Simulation summary

At the hybrid DFT (HSE06) level, the (100) face of Ni2Pt6Nb [C2/m] (22.0 Å thick film) shows a near-Fermi-level density of states (DOS, window half-width ≈ 0.2 eV) of 0.574 states/eV per atom.

According to hybrid DFT (HSE06), the (001) face of hafnium monoboride [Cmcm] (11.2 Å thick film) has a near-Fermi-level density of states (DOS, window half-width ≈ 0.2 eV) of 0.392 states/eV per atom.

According to DFT (r2SCAN), the (100) surface of Pd2AuIn2 [P4/mbm] (3.7 Å film) has a near-Fermi-level density of states (DOS, window half-width ≈ 0.2 eV) of 0.656 states/eV per atom.

According to DFT (r2SCAN), the (10-10) face of Ag3Pd2Mg4 [P-3m1] (15.6 Å thick film) has a near-Fermi-level density of states (DOS, window half-width ≈ 0.2 eV) of 0.363 states/eV per atom.

According to DFT-LDA, a two-dimensional crystal of SnVTiS6 [R3] (1 monolayer) has a near-Fermi-level density of states (DOS, window half-width ≈ 0.2 eV) of 0.325 states/eV per atom.

At the hybrid DFT (HSE06) level, the (10-10) face of Sn3Rh2IrSc3 [P-62m] (19.2 Å thick film) shows a near-Fermi-level density of states (DOS, window half-width ≈ 0.2 eV) of 0.524 states/eV per atom.

According to hybrid DFT (HSE06), the (11-20) surface of BaLaPd2Sb2 [P-3m1] (9.1 Å film) (remark: doubtful) has a near-Fermi-level density of states (DOS, window half-width ≈ 0.2 eV) of 0.446 states/eV per atom.

According to hybrid DFT (HSE06), the (010) face of Cu3Ni2Pt [Cm] (3.9 Å thick film) has a near-Fermi-level density of states (DOS, window half-width ≈ 0.2 eV) of 0.258 states/eV per atom and a largest local magnetic moment (spin contribution) of 0.990 Bohr magnetons.